First-principles data

* InGaZnO4 (space group #10), V_Ga–Si_Ga complex, Ga and Zn ordered in rows, charge -1, spin 1/2, about C1 symmetry, nucleus: In with 6 O at 2.09 to 2.29 Å, 4.83 Å from the atom with the most spin: DD-PBE0 on HSE06 geometries (remark: this charge is never the stable one) quadrupolar coupling constant C_Q of ¹¹⁵In 221 MHz, site spin magnetisation (Voronoi-cell integration) 0.000 electrons
* bixbyite In2O3 (space group #206), Ni_In, charge 0, spin 1/2, on the In site with 6 O at a mean 2.18 Å, about Ci symmetry, nucleus: In with 6 O at 2.12 to 2.24 Å, 3.79 Å from the atom with the most spin, mean of 2 alike: DD-PBE0 on HSE06 geometries quadrupolar coupling constant C_Q of ¹¹⁵In -136 MHz, site spin magnetisation (Voronoi-cell integration) 0.001 electrons